The etch step (*O)SiF3 + PF5(g) → *OPF4 + SiF4(g) (PF5 breaking the last Si-O back bond; once the site has reacted with 2 HF) on OH-functionalized amorphous SiO2 at 4.1 OH/nm² (Si center with bond distances of 1.56, 1.57 and 1.57 Å to F and 1.60 Å to O before reaction, 1.60 Å bond cleaved, 1.45 nm² simulation cell) was studied in r2SCAN+rVV10 (remark: not checked against measurements; a better way to the gas may need less; one patch of a glass that a learned potential made; one site of one small amorphous model; the surface is metastable, as it has a lower form), where its desorption energy E_des of the volatile product equals 0.37 eV.